Calculated properties

Crystal  Symmetry  Case  Theory  Remark  Ionization energy [eV]
GeSi3  Pmmn  (001) surface, 21.9 Å film, hydrogen-capped  LDA  doubtful: the cell isn't fully relaxed  4.77
CeTi2O6 (10-11) surface  No. 162  film thickness 13.0 Å  r2SCAN  -  7.32
Cs2NaFeH6 (11-20) surface  No. 164  film thickness 6.2 Å  HSE06  -  3.43
InGa4P4As (11-20) surface  No. 160  film thickness 7.9 Å  HSE06  -  5.71
RbTiSe2 (001) surface  No. 15  film thickness 11.0 Å  PBEsol  -  3.79
In2PAs  Pmn21  (100) surface, 8.5 Å film  PBEsol  -  5.06
Sr2Sc2O5 (010) surface  No. 12  film thickness 8.2 Å  HISS  -  5.75
InGaPSb (100) surface  No. 25  film thickness 10.5 Å  SOGGA  -  4.37
HgSbP (11-20) surface  No. 156  film thickness 9.6 Å  PBEsol  -  4.25
GeSbTe3  No. 148  sheet, thickness of 2 layers  HSE06+D3  -  5.02
BeCdO2 (110) surface  No. 122  film thickness 4.9 Å  r2SCAN  -  5.88
cobalt bromide  No. 164  sheet, thickness of 2 layers  rVV10  -  6.18
Fr2Ni3S4  Fmmm  (110) surface, 5.1 Å film  PBEsol  -  3.02
NaLi2AsO4  Pmn21  (110) surface, 8.4 Å film  TM  -  5.45
LiFeCl4  I-4  (100) surface, 8.4 Å film  HSE06  -  8.93
Ga3Al2P5 (010) surface  No. 44  film thickness 9.6 Å  mBEEF  -  6.05
In2Ga2Se3Te  No. 6  sheet, layer number N = 1  r2SCAN+D3(BJ)-ATM  doubtful  6.18
SrAg2Te2 (10-11) surface  No. 164  film thickness 7.1 Å  HISS  -  5.15
HCoOCl  P63mc  (11-20) surface, 8.2 Å film  HSE06  -  7.52
Rb4KF5 (100) surface  No. 139  film thickness 3.9 Å  HISS+SOC  -  7.83
Pb3CdS4 (100) surface  No. 44  film thickness 4.1 Å  optB88-vdW  -  5.03
Mg3WO6  P21/c  (001) surface, 11.3 Å film  rev-vdW-DF2  -  5.98
InSnSe3  -  sheet  r2SCAN-L  -  5.78
BeZnTe2 (010) surface  No. 33  film thickness 12.4 Å  rSCAN  -  5.58